Ca3MnCl8 (calcium manganese chloride) [R-3m, No. 166] | r2SCAN+U+rVV10 | mean Bader charge (Ca): 1.59 e | mean Bader charge (Mn): 1.46 e | mean Bader charge (Cl): -0.78 e
Ti4ON3 [Pm-3m, No. 221] | r²SCAN | mean Bader charge (Ti): 1.78 e | mean Bader charge (O): -1.49 e | mean Bader charge (N): -1.88 e
ZrIrGe (zirconium iridium germanide) [Pnma, No. 62] | r²SCAN | mean Bader charge (Zr): 1.67 e | mean Bader charge (Ir): -1.36 e | mean Bader charge (Ge): -0.31 e
ordered SrMg1.5Zn0.5 [R-3m, No. 166] | r²SCAN | mean Bader charge (Sr): 1.18 e | mean Bader charge (Mg): -0.17 e | mean Bader charge (Zn): -1.83 e
K2Ac2Hf3O10 (potassium actinium hafnium oxide) [I4/mmm, No. 139] | r²SCAN | mean Bader charge (K): 0.84 e | mean Bader charge (Ac): 2.29 e | mean Bader charge (Hf): 2.64 e | mean Bader charge (O): -1.42 e
La2CoGeN [P2_1/m, No. 11] | r²SCAN | mean Bader charge (La): 1.56 e | mean Bader charge (Co): -0.22 e | mean Bader charge (Ge): -1.24 e | mean Bader charge (N): -1.66 e
SrZrN2 (strontium zirconium nitride) [I4_1/amd, No. 141] | r²SCAN | mean Bader charge (Sr): 1.41 e | mean Bader charge (Zr): 2.27 e | mean Bader charge (N): -1.84 e
Ca2Co3Ir2B4 (calcium cobalt iridium boride) [Fmmm, No. 69] | r²SCAN | mean Bader charge (Ca): 1.39 e | mean Bader charge (Co): -0.08 e | mean Bader charge (Ir): -0.64 e | mean Bader charge (B): -0.31 e
Sc4As3 (scandium arsenide) [I-43d, No. 220] | r²SCAN | mean Bader charge (Sc): 1.47 e | mean Bader charge (As): -1.96 e
Y2NiIr intermetallic [Fm-3m, No. 225] | r²SCAN | mean Bader charge (Y): 1.61 e | mean Bader charge (Ni): -1.01 e | mean Bader charge (Ir): -2.20 e
Bi4I (bismuth iodide) [C2/m, No. 12] | r2SCAN+rVV10 | mean Bader charge (Bi): 0.13 e | mean Bader charge (I): -0.50 e
Ti3Mn2Ga intermetallic [P4/mmm, No. 123] | r²SCAN | mean Bader charge (Ti): 1.17 e | mean Bader charge (Mn): -1.23 e | mean Bader charge (Ga): -1.04 e
CaNi3Ge2 (calcium nickel germanide) [P6_3/mmc, No. 194] | r²SCAN | mean Bader charge (Ca): 1.41 e | mean Bader charge (Ni): -0.24 e | mean Bader charge (Ge): -0.35 e
Ca3Au7Ga4 intermetallic [C2/m, No. 12] | r²SCAN | mean Bader charge (Ca): 1.45 e | mean Bader charge (Au): -0.83 e | mean Bader charge (Ga): 0.36 e
BaCuSn2 intermetallic [Cmcm, No. 63] | r²SCAN | mean Bader charge (Ba): 1.19 e | mean Bader charge (Cu): -0.40 e | mean Bader charge (Sn): -0.39 e
K2Pd(SCN)4 [P2_1/c, No. 14] | r²SCAN | mean Bader charge (K): 0.88 e | mean Bader charge (Pd): 0.42 e | mean Bader charge (C): 0.59 e | mean Bader charge (N): -1.37 e | mean Bader charge (S): 0.23 e